{"formula": "the reaction acac* + O* → CH3C(O)CHC(CH2)O* + OH* on Mo(321)", "case": "acac: acetylacetonate", "xc": "r²SCAN+rVV10//rev-vdW-DF2", "remark": "the same calculation in rev-vdW-DF2 missed its lab check", "Ea relative to separately adsorbed reactants [eV]": 1.33}
{"formula": "the reaction CH3C(CH)CHC(CH2)CH2* → CH3C(C)CHC(CH2)CH2* + H* on Ru(10-15)", "xc": "r²SCAN+rVV10//rev-vdW-DF2", "remark": "not checked against measurements", "ΔE_rxn (species adsorbed separately) [eV]": -0.80}
{"formula": "4H-SiC(000-1) with bilayer-height steps and H termination away from the reaction site", "case": "reaction C2H2(g) → C2H2* (addition to dangling bonds; one C atom bonds to the bare site) at a bare Si atom at a step's edge, next to an H-covered Si atom, in-plane cell area 2.62 nm²", "xc": "rev-vdW-DF2//r²SCAN+rVV10", "remark": "r2SCAN+rVV10 missed its lab check on barriers; a lower path may exist", "energy barrier measured from the adsorbed state [eV]": 0.11, "TS energy vs. separated reactants [eV]": -0.12, "reverse activation barrier Ea(rev) [eV]": 0.96, "energetic span of the reaction path (largest rise from any state to a later one) [eV]": 0.11}
{"formula": "In-Ga-Zn oxide (amorphous, 4:1:1 metal atomic ratio)", "case": "In atom (bonded to 5 O and 1 H; to 5 O without the defect; 2.37 Å from the defect) at interstitial H (charge -1; as H on metal; nearest metals Zn at 1.7 Å, In at 2.3 Å, In at 2.4 Å, In at 2.5 Å and In at 3.0 Å)", "xc": "r2SCAN meta-GGA", "remark": "not checked against measurements; a learned potential made the glass; usually not the lowest form at this charge; includes a lasting rearrangement of the glass; without the cell's charged background, about 0.2 eV higher per unit of positive charge; with the core hole its sign may differ", "initial-state contribution to the In 1s binding energy shift from the average over In atoms in the defect-free film [eV]": 0.51, "initial-state ΔBE(In 1s) vs. the same atom without the defect [eV]": 0.81}
{"formula": "reaction Mo(HN(CH3)2)N* → MoN* + HN(CH3)2* on Mo/N-terminated β-Mo2N(001)", "xc": "harmonic transition-state theory on RPBE//rev-vdW-DF2", "base-10 logarithm of the per-site reverse rate constant in s⁻¹ at 300 °C and unit coverages": 9.4}
{"formula": "CH2C* → CH2* + C* on Si-terminated IrSi(011) (b < a < c setting)", "xc": "r²SCAN+rVV10//rev-vdW-DF2", "remark": "not checked against measurements", "ΔE_rxn (species adsorbed separately) [eV]": 0.81}
{"formula": "gas-phase oxidative addition Ir(EtCp) + H2O → IrH(EtCp)(OH)", "xc": "transition-state theory with Eckart tunneling on CCSD(T)//ωB97X-D3(BJ)", "remark": "the same calculation in ωB97M-V missed its lab check on rates; needs a change of spin, so may be far slower; overstated, as the saddle lies below the reactants; may be far slower at low pressure; strong spin-orbit coupling is left out; its basis overbinds saddles with such heavy atoms, so the barrier is probably too low", "log10 of the high-pressure-limit rate constant (cm³ molecule⁻¹ s⁻¹) for the singlet pathway at 100 °C": -9.3, "log10 of the high-pressure-limit rate constant (cm³ molecule⁻¹ s⁻¹) for the singlet pathway at 200 °C": -9.2, "log10 of the high-pressure-limit rate constant (cm³ molecule⁻¹ s⁻¹) for the singlet pathway at 300 °C": -9.2, "log10 of the high-pressure-limit rate constant (cm³ molecule⁻¹ s⁻¹) for the singlet pathway at 400 °C": -9.3}
{"formula": "loss of NiPr2 from GaH2(NiPr2) to give GaH2 in the gas phase", "xc": "ωB97M-V//ωB97X-D3(BJ)", "remark": "not checked against measurements", "bond cleavage energy at 0 K [eV]": 3.36}
{"formula": "In-Ga-Zn oxide (amorphous, 1:2:1 metal atomic ratio)", "case": "Ga atom (bonded to 5 O; to 4 O without the defect; 4.00 Å from the defect) at an O vacancy holding one H (charge -1; as H on metal; the missing O was bonded to 2 In and 1 Ga; nearest metals Ga at 1.6 Å, In at 1.9 Å, In at 2.3 Å, In at 3.2 Å and Zn at 3.3 Å)", "xc": "r2SCAN meta-GGA", "remark": "such values missed their lab check; a learned potential made the glass; metals trap two of the electrons, and in HSE06 such forms are almost never as stable as charge +1", "⁷¹Ga QCC (C_Q) [MHz]": -10.2, "quadrupole asymmetry parameter η": 0.69}
{"formula": "H3O⁺-mediated Ga–P bond hydrolysis in Ga(OH)2(H2O)–PH2 (GaP cluster model) in aqueous solution", "case": "hydrolysis in 1 M etchant with 2 extra explicit solvent waters", "xc": "DLPNO-CCSD(T)/CBS//B3LYP-D4 plus ωB97M-V/SMD solvation", "remark": "this method missed its lab check; the change with temperature is unreliable; the metal has fewer neighbors than in many solids, so may react far more easily than its film; the metal may hold too few waters; ωB97M-V's barriers on metals are below measured ones", "log10 k (Eyring, per bond, k in s⁻¹, 80 °C, 1 M etchant)": 2.3, "log10 k (Eyring, per bond, k in s⁻¹, 160 °C, 1 M etchant)": 4.1}
{"formula": "the gas-phase dissociative ionization e⁻ + W(OH) → W⁺ + OH + 2 e⁻", "xc": "ωB97M-V//ωB97X-D3(BJ)", "remark": "not checked against measurements; a ground state's spin is unsure", "thermochemical onset at 0 K [eV]": 12.23}
{"formula": "clean TiN(100)", "case": "reaction [CH3O]* + Ru(tmm)(CO)3 → [CH3O]Ru(tmm)(CO)2* + CO (Ru(tmm)(CO)3 = tricarbonyl(trimethylenemethane)ruthenium) at a full inhibitor layer of trimethoxy(propyl)silane (bound by Si(nPr)(OMe)3 → SiC5H13O2* + CH3O*; 1.7 per nm²), supercell area of 1.78 nm²", "xc": "r²SCAN+rVV10", "remark": "not checked against measurements; from a constrained structure, not a true saddle; the constraint may raise the top", "apparent activation energy relative to the separated reactants [eV]": 1.75}
{"formula": "gas-phase addition reaction of OsO4 with NH3 giving OsO2(NH2O)(OH)", "xc": "PBE0-D3(BJ)//ωB97X-D3(BJ)", "remark": "not checked against measurements", "activation enthalpy ΔH‡ at 298 K for the singlet pathway from isolated reactants [kJ/mol]": 144.7}
{"formula": "bare Pt(111) surface", "case": "reaction [C2H5O]* + Ru(tmm)(CO)3 → [C2H5O]Ru(tmm)(CO)2* + CO (Ru(tmm)(CO)3 = tricarbonyl(trimethylenemethane)ruthenium) at a full inhibitor layer of ethanol (bound by EtOH → C2H5O* + ½ H2; 4.2 per nm²), less one molecule per cell,, 1.67 nm² supercell, gas pressure 10 Pa", "xc": "transition-state theory on optB88-vdW//r²SCAN+rVV10", "remark": "not checked against measurements; with estimated vibrations", "lg(r_net / s⁻¹) per site, competing pathways excluded, T = 150 °C": -13.7, "lg(r_net / s⁻¹) per site, competing pathways excluded, T = 250 °C": -11.4, "lg(r_net / s⁻¹) per site, competing pathways excluded, T = 350 °C": -9.9}
{"formula": "water interstitial (H2O or 2 OH) in amorphous In-Ga-Zn oxide of atomic ratio In:Ga:Zn = 3:1:2", "case": "at a site beside a void where it rests at charge 0 as two hydroxyls, with O bonded to Ga at 1.86 Å, Zn at 2.02 Å, and O bonded to In at 2.11 Å, In at 2.33 Å", "xc": "r2SCAN meta-GGA", "remark": "a learned potential made the glass; not checked against measurements, and a related check on crystals missed; one site in one model", "total energy of the two-hydroxyl configuration minus that of the molecular configuration [eV]": -0.61}
{"formula": "B2 GaRu", "sg": "Pm-3m", "case": "structure optimized with r2SCAN", "xc": "r²SCAN + spin-orbit coupling", "ballistic conductance per unit area across the (001) plane [×10¹⁵ S/m²]": 1.22, "ballistic conductance per unit area across the (110) plane [×10¹⁵ S/m²]": 1.27, "ballistic conductance per unit area across the (111) plane [×10¹⁵ S/m²]": 1.28}
{"formula": "Bi3Ba4", "sg": "I-43d", "case": "structure optimized with r2SCAN", "xc": "r²SCAN + Boltzmann transport with a constant mean free path", "remark": "not checked against measurements; without dispersion, so weakly bound layers or chains may lie too far apart", "transverse ordinary magnetoresistance Δρ/ρ0 (three-axis mean, B × mean free path = 100 T·nm) [%]": 1.4, "transverse ordinary magnetoresistance Δρ/ρ0 (three-axis mean, B × mean free path = 1000 T·nm) [%]": 26, "longitudinal orbital MR (three-axis average, field × mean free path = 100 T nm) [%]": 0.73, "longitudinal orbital MR (three-axis average, field × mean free path = 1000 T nm) [%]": 8.0}
{"formula": "In-Ga-Zn oxide (amorphous, 2:2:1 metal atomic ratio)", "case": "O atom (of a hydroxyl; neighbours Ga at 1.91 Å (which has 5 O), Zn at 2.08 Å (5 O); H at 0.971 Å; 0.97 Å from the defect) at interstitial H (charge +1; as a hydroxyl; nearest metals Ga at 2.4 Å, Zn at 2.5 Å, Ga at 2.5 Å, Ga at 2.8 Å and In at 2.9 Å)", "xc": "LAK ΔSCF on r²SCAN geometries", "remark": "a learned potential made the glass; includes a lasting rearrangement of the glass; without the cell's charged background, about 0.2 eV higher per unit of positive charge", "O 1s core-level shift (CLS) from the mean O binding energy in the pristine film [eV]": 1.04}
{"formula": "Al/Ni-terminated NiAl(110) with an adlayer of O atoms", "case": "A = 0.94 nm²", "xc": "rev-vdW-DF2", "remark": "the surface itself rearranges; at best metastable in rev-vdW-DF2; may be far too high, as forms that rebuild the surface were set aside", "φ (coverage 14.9 nm⁻²) [eV]": 5.06, "Bader net charge per adsorbed species (mean) at 14.9/nm² [e]": -1.55}
{"formula": "an interstitial O2 molecule in amorphous InGaZnO4 (cooled at 270 K/ps)", "case": "at a site beside a void where it rests at charge 0 as a triplet O2 molecule, with O bonded to no metal, and O bonded to no metal", "xc": "HSE06 (relaxed in HSE06)", "remark": "a learned potential made the glass; not checked against measurements, and a related check on crystals missed; one site in one model; includes a lasting rearrangement of the glass", "transition level (2−/0) below Ec [eV]": 0.85, "acceptor level (−/0) below Ec [eV]": 0.75, "double acceptor level (2−/−) below Ec [eV]": 0.94}
{"formula": "β-Ga2O3", "sg": "C2/m", "case": "Ir on Ga's site, on the 4i site with 6 O neighbours at a mean 2.00 Å", "xc": "HSE06 hybrid DFT", "nearest-neighbour Ir–O distance, charge state +2 [angstrom]": 1.91, "Δr(Ir) from the lattice site, q = +2 [angstrom]": 0.05, "nearest-neighbour Ir–O distance, charge state +1 [angstrom]": 1.96, "Δr(Ir) from the lattice site, q = +1 [angstrom]": 0.06, "nearest-neighbour Ir–O distance, charge state 0 [angstrom]": 2.03, "Δr(Ir) from the lattice site, q = 0 [angstrom]": 0.08}
{"formula": "gas-phase reaction Pb(NEtMe)4 → Pb(NHMe)(NEtMe)3 + C2H4", "xc": "ωB97M(2)//PBE0-D3(BJ)", "remark": "not checked against measurements", "reaction enthalpy at 298 K [kJ/mol]": 79.0}
{"formula": "SiO2 on InGaZnO4 (both amorphous)", "case": "O atom (bonded to 1 H at 1.01 Å, 1 Ga at 1.90 Å and 1 In at 2.17 Å; bonded to the added H; 6.8 Å into the amorphous InGaZnO4 from the interface) at an O vacancy with added H (charge +3; 6.3 Å into the amorphous InGaZnO4 from the interface) in a stack", "xc": "r²SCAN ΔSCF on HSE06 geometries", "remark": "atoms' shifts narrowly missed their lab check; one small model of the interface; includes a wider rearrangement of the stack; atoms move off their sites; the passivant doesn't stay bonded at the defect", "O 1s binding energy shift with respect to the same atom without the defect [eV]": 2.63}
{"formula": "gas-phase ligand exchange InCp + Al(CH3)3 → In(CH3) + Al(CH3)2Cp", "xc": "ωB97M-V//ωB97X-D3(BJ)", "remark": "not checked against measurements; the saddle lies below the separated products; a lower saddle may exist", "activation enthalpy ΔH‡ at 298 K for the singlet pathway from isolated reactants [kJ/mol]": 86.9}
{"formula": "MgO (magnesium monoxide)", "case": "substitutional C impurity at the O site, charge +1, spin 3/2, about Oh symmetry, nucleus: Mg with 5 O at 1.98 to 2.10 Å and 1 C at 2.25 Å, 2.25 Å from the atom with the most spin, mean of 6 alike", "xc": "PBEsol on HSE06 geometries", "²⁵Mg quadrupolar coupling constant CQ [MHz]": -0.41, "spin density integrated over the atom's Voronoi cell [electrons]": 0.045}
{"formula": "SiI(CH3)2* → Si(CH3)2* + I* on Cu(111)", "xc": "RPBE//rev-vdW-DF2", "remark": "an adsorbate has partly split; the top lies below the separated reactants or products", "activation energy from the adsorbed reactant [eV]": -0.01}
{"formula": "Hf(NMe2)4 adsorbed on fluorinated monoclinic HfO2(-111), with 18.3 F per nm²", "case": "coverage 0.76 per nm², intact", "xc": "r²SCAN+rVV10", "remark": "the surface is metastable, as it has a lower form; a bond of the surface opens", "shortest Hf_ads–F_surf bond distance [angstrom]": 2.15, "shortest N_ads–Hf_surf bond distance [angstrom]": 2.16, "largest Δd(Hf-N) on adsorption [angstrom]": 0.319, "largest Δd(C-N) on adsorption [angstrom]": 0.042, "largest Δd(C-H) on adsorption [angstrom]": -0.015}
{"formula": "reaction SF3(g) + e⁻ → SF2⁺(g) + F⁻(g) + e⁻", "xc": "ωB97M-V//ωB97X-D3(BJ)", "remark": "not checked against measurements", "thermochemical onset at 0 K [eV]": 9.10}
{"formula": "wurtzite AlN", "sg": "P63mc", "case": "Se on N's site, charge +1, no free-carrier scattering, 1e20 defects/cm³", "xc": "PBEsol (partly with r²SCAN force constants) + T-matrix and Boltzmann transport", "remark": "the same calculation in r2SCAN missed its lab check on dopants that give free carriers", "average inverse relaxation time for phonon-defect scattering at 2 THz (mass term only) [ns⁻¹]": 0.96, "average inverse relaxation time for phonon-defect scattering at 3 THz (mass term only) [ns⁻¹]": 6.9, "average inverse relaxation time for phonon-defect scattering at 4 THz (mass term only) [ns⁻¹]": 40, "average inverse relaxation time for phonon-defect scattering at 6 THz (mass term only) [ns⁻¹]": 160, "average inverse relaxation time for phonon-defect scattering at 8 THz (mass term only) [ns⁻¹]": 61, "average inverse relaxation time for phonon-defect scattering at 12 THz (mass term only) [ns⁻¹]": 100}
{"formula": "NH3-facilitated water attack on cluster-modeled AlN (Al(OH)2(H2O)-NHAl(OH)2(H2O)) with Al-N bond rupture in an aqueous medium", "case": "hydrolysis in 1 M etchant with 3 extra explicit solvent waters", "xc": "ωB97M-V/SMD//B3LYP-D4", "remark": "this method missed its lab check; includes the metal's uptake of water; the metal may hold too few waters; forms with a further bridge, which can be much lower, were left out", "ΔG of the reactant complex vs. separated reactants (25 °C) [kJ/mol]": -24.5, "Gibbs energy of the transition state relative to the separated reactants (Al-N breaks and H transfer, 25 °C) [kJ/mol]": 28.3, "G_rel of the product complex (25 °C, reference: infinitely separated reactants) [kJ/mol]": -60.7}
{"formula": "α-cristobalite SiO2(101) with 4.9 single silanols per nm²", "case": "surface O atom (bonded to Si, and to Ti of the adsorbate; 0.1 Å below the adsorbate-free surface's top heavy atom) beside reacted Ti(NEtMe)4 (turned into C12H33N4Ti (with H from the slab, on O)), coverage 0.61 per nm²", "xc": "HSE06 ΔSCF on r²SCAN+rVV10 geometries", "remark": "its lab check passed, but had no case like this; other products may be lower", "O 1s binding energy (referenced to the vacuum level of the adsorbate-free surface, calibrated to one measured line) [eV]": 535.67, "XPS chemical shift of O 1s from the substrate component [eV]": -2.28}
{"formula": "surface step Rh(CH2CHCH2)2* + H* → Rh(CH2CHCH2)* + CH3CHCH2* on the Al/Rh-terminated (110) face of RhAl", "xc": "rev-vdW-DF2", "rhodium-carbon distance in the activated complex (bond being broken) [angstrom]": 2.29, "length of the forming C-H bond in the transition state [angstrom]": 1.47, "ν‡ (magnitude of the imaginary frequency, fixed slab) [cm⁻¹]": 684, "q_Bader(ads) at the TS [e]": -0.75, "zero-point energy correction to the forward activation energy [eV]": 0.04}